hydroxylated (1̄11) surface of monoclinic HfO₂, bearing 2.3 terminal and 2.3 bridging OH groups per square nanometre, reaction O-H* + O-Hf(OMe)3* → (O)2Hf(OMe)2* + MeOH (later ligand exchange; following O-H* + Hf(OMe)4 → O-Hf(OMe)3* + MeOH; the grafted Hf is bonded to two O of the surface), surface supercell of 1.31 nm² by rev-vdW-DF2//r2SCAN+rVV10 (remark: r2SCAN+rVV10 missed its lab check on barriers; the path ends above the lowest product, and the step's own rise may be far lower) => overall barrier (largest rise from any state to a later one, desorption included) 3.27 eV
outward diffusion of H at the Si/Ti-terminated TiSi(210) surface, axes b < c < a, 1.0 H atoms/nm², from its most stable site up to 2.15 Å deep to that on the surface by rev-vdW-DF2 (remark: not checked against measurements) => overall barrier (without zero-point energy) 0.41 eV, zero-point correction to the barrier 0 eV, rate prefactor (300 °C) 9.9e+12 s⁻¹
(010)-oriented β-Ga₂O₃ with a hydroxylated surface, 5.8 terminal and 5.8 bridge-bonded OH per nm², reaction O-H* + O-Sn(NMe2)3* → (O)2Sn(NMe2)2* + HNMe2 (later ligand exchange; following O-H* + Sn(NMe2)4 → O-Sn(NMe2)3* + HNMe2; the grafted Sn is bonded to one O and one OH of the surface), surface supercell of 1.37 nm² by RPBE//r2SCAN+rVV10 (remark: r2SCAN+rVV10 missed its lab check on barriers; a higher saddle may lie on the way; the path ends above the lowest product, and the step's own rise may be far lower) => overall barrier (largest rise from any state to a later one, desorption included) 0.35 eV
Au(111) with 3.4 F per nm² on its terrace, etch step *AuF + *F → AuF2(g) (the Au is an adatom, and takes F from the terrace), 1.16 nm² cell by rev-vdW-DF2//r2SCAN+rVV10 (remark: not checked against measurements; its electronic state is in doubt; the open-shell product is less sure) => overall barrier (largest rise from any state to a later one, desorption included) 2.24 eV
α-quartz SiO₂(0001) (bare, siloxane-bridged surface, no silanols), etch step (*O)3SiF + HF(g) + H2O(g) → (*O)2SiF2 + *OH + H2O(g) (HF breaking the Si-O back bond, with H2O as the proton's relay; once the site has reacted with 1 HF), in-plane cell area of 1.44 nm² by HSE06-D3(BJ)//r2SCAN+rVV10 with a CCSD(T) cluster correction (remark: r2SCAN+rVV10 missed its lab check on barriers; a better way to the gas may need less) => overall barrier (largest rise from any state to a later one, desorption included) 0.99 eV
outward diffusion of N at the Al-terminated θ-CuAl2(001) surface, the most weakly bound atom of an adsorbed layer of 9.6 N atoms/nm² (7 per cell), with the others left on the surface, from its most stable site 2.15 to 5 Å deep to that up to 2.15 Å deep by r2SCAN+rVV10 on rescaled rev-vdW-DF2 geometries (remark: not checked against measurements; the layer reconstructs the surface, and other reconstructions may be lower; a whole plane shifted sideways, so it may depend on the slab's size; metastable, as a structure with another adatom moved lies lower; a lower minimum on the inner side makes the barrier from there higher; the saddle leads to a state with another adatom moved) => overall barrier (without zero-point energy) 1.24 eV
bare InP(110), etch step (*F)(*P)(*PF)2InF2 → the surface without it + InF3(g) (InF3 leaving; once the site has reacted with 3 F2), 1.47 nm² cell by HSE06-D3(BJ)//r2SCAN+rVV10 (remark: not checked against measurements; a lower path may exist; it's only for a move to another site; other bonds change too; the saddle may be that of another motion) => overall barrier (largest rise from any state to a later one, desorption included) 2.60 eV
ZnO(0001) (wurtzite, hydroxylated, 5.6 bridging OH per nm²), reaction O-H* + SiCl4 → O-SiCl3* + HCl (first ligand exchange), simulation cell of area 1.08 nm² by HSE06-D3(BJ)//r2SCAN+rVV10 (remark: r2SCAN+rVV10 missed its lab check on barriers; other bonds change too; the polar slab has an unscreened field; the products lie above the transition state; the saddle covers only part of the step) => overall barrier (largest rise from any state to a later one, desorption included) 1.42 eV
outward N diffusion at Rh(100), 5.2 at./nm² of adsorbed N (3 per simulation cell), weakest-bound atom migrating from the deeper (2.15–4.3 Å) to the shallower (≤ 2.15 Å) subsurface region, most stable site in each, others as surface spectators by r2SCAN+rVV10 on rescaled rev-vdW-DF2 geometries (remark: not checked against measurements) => overall barrier (without zero-point energy) 1.16 eV
Ir(111) bearing 8.8 terrace O per nm², etch step *IrO2 + *O → IrO3(g) (the Ir is an adatom, and takes O from the terrace), cell area 1.02 nm² by rev-vdW-DF2//r2SCAN+rVV10 (remark: not checked against measurements; a higher saddle may lie on the way; its electronic state is in doubt; the open-shell product is less sure) => overall barrier (largest rise from any state to a later one, desorption included) 2.10 eV
outward diffusion of N at the Nb(110) surface, 1.6 N atoms/nm², from its most stable site 2.15 to 4.3 Å deep to that up to 2.15 Å deep by rev-vdW-DF2 (remark: this method missed its lab check) => overall barrier (without zero-point energy) 1.89 eV, zero-point correction to the barrier -0.03 eV, rate prefactor (300 °C) 8.6e+12 s⁻¹
amorphous Ta2O5 with 4.7 OH per nm², reaction O-Zr(NEtMe)3* + H2O → O-Zr(NEtMe)2(OH)* + HNEtMe (co-reactant's ligand exchange; following O-H* + Zr(NEtMe)4 → O-Zr(NEtMe)3* + HNEtMe; the grafted Zr is bonded to one O and one OH of the surface), 1.27 nm² cell by HSE06-D3(BJ)//r2SCAN+rVV10 (remark: r2SCAN+rVV10 missed its lab check on barriers; a barrierless path may exist; a higher saddle may lie on the way; a lower path may exist; one patch of a glass that a learned potential made; other bonds change too; the path ends above the lowest product, and the step's own rise may be far lower; the saddle covers only a later part of the step) => overall barrier (largest rise from any state to a later one, desorption included) 0.99 eV